DFT results

Calculations on CaCl2 (calcium dichloride) in Fm-3m, no. 225 with B3PW91 (remark: doubtful: it includes the strain energy of another functional's geometry) yield a relative energy vs. the Pnnm polymorph of 55.16 meV per atom.
Calculations on the platinum boride Pt2B in Fm-3m, no. 225 with hybrid DFT (HSE06) (remark: doubtful: it includes the strain energy of another functional's geometry) yield a relative energy vs. the Pnnm polymorph of 70.16 meV per atom.